Within HSE06+D3(BJ), TiV2Se6 in C2/m (remark: doubtful: it includes the strain energy of another functional's geometry) is found to have a ΔE_f of -0.94 eV per atom.
Within GGA-PBEsol, the MgPdAu6(110) surface in Fmmm (4.7 Å film) is found to have a DOS within ~0.2 eV of E_F of 0.308 states/eV per atom.
Ca5As3 in P63/mcm was studied in r²SCAN, where its DOS within ~0.4 eV of E_F equals 0.236 states/eV per atom.
Li substituting for Ti (12-fold site) in Ti5Se4 in I4/m (10% Li) was studied in HSE, where its DOS within ~0.4 eV of E_F equals 0.455 states/eV per atom.
Y2PtAl6Ge4 in R-3m was studied in r2SCAN+rVV10, where its DOS within ~0.4 eV of E_F equals 0.211 states/eV per atom.
Within r²SCAN, Sn5CdTe3Se3 in P1 (remark: doubtful: the cell and its end members may not have kept one structure) is found to have a ΔH_mix relative to Sn5CdSe6 (C2/m) and Sn5CdTe6 (C2/m) of 4.403 meV atom⁻¹.
A neutral native nitrogen interstitial in Ga7N2P3As2 in P1 (28-atom cell, from the pure elements) was studied in MACE-MPA-0 (machine-learned potential), where its E_f equals 1.13 eV.
Rh5CuAl4 in P4/mmm was studied in r²SCAN, where its DOS within ~0.4 eV of E_F equals 0.355 states/eV per atom.
Within MACE-MPA-0 (machine-learned potential), the PdCu4Zn5(110) surface in P4/mmm (4.2 Å film) (remark: doubtful: the cells may differ in a second way, such as a distortion that only some of them made, so their differences needn't come from the stated change) is found to have a γ_surf of 0.96 J m⁻².
the Ti7Rh(100) surface in Immm (4.6 Å film) was studied in HSE, where its DOS within ~0.2 eV of E_F equals 0.810 states/eV per atom.
Within r2SCAN+rVV10, ordered In0.25Al0.75N in Pm is found to have a computed largest gap near E_F of 2.585 eV and a computed energy gap between occupied and unoccupied states of 2.585 eV.
Within r²SCAN, boron at the silicon position (site 2 of 3) in Hf2WSi3C6 in P3m1 (1 in 9) is found to have a cell length a of 3.256 angstrom, a cell parameter along the c axis of 16.18 angstrom, an average distance from the dopant site to its 4 nearest neighbors of 1.812 angstrom and a volumetric strain based on volume per atom of -1.527 %.